tin on the gallium site with added hydrogen near the interface of a-Al2O3 on a-InGaZnO4 (a-InGaZnO4 side of interface 1, d = 0.6 Å) was studied in r2SCAN meta-GGA (remark: one site in one model; includes a wider rearrangement of the stack; not checked against measurements), where its energy to release H to an interstitial site 4.7 Å into amorphous InGaZnO4, Fermi level at the VBM of amorphous InGaZnO4 equals -0.23 eV, its Eb (positive if bound) vs. interstitial H 4.7 Å into amorphous InGaZnO4, EF at mid-gap of amorphous InGaZnO4 equals -0.23 eV and its Eb (positive if bound) vs. interstitial H 4.7 Å into amorphous InGaZnO4, EF at the conduction band minimum of amorphous InGaZnO4 equals -0.23 eV.